First-principles data

Crystal, Symmetry, System, Method, Remark, Result
YNbN₂, P6₃/mmc, "zirconium dopant on a niobium site, 1/8 substitution", r2SCAN+SOC, -, density of electronic states g(E) within roughly 0.4 eV on either side of the Fermi level 0.130 states/eV per atom
Mg₃YLu₃Co₂, Pm, -, DFT-HSE06, -, theoretical bandgap 0.00 eV
CuPN₂, I-42d, "molybdenum dopant on a phosphorus site, 6.25% Mo-doped", SOGGA11-X, "doubtful: differences from other cells or methods may come from unequal k-meshes, smearings or other settings", maximum local spin moment 0.852 Bohr magnetons
Li4Sr3Ge2N6, C2/m, "P substituting for N (5-fold site), 1 in 18", PBEsol+D3(BJ), doubtful: it includes the strain energy of another functional's geometry, ΔE_sub 0.74 eV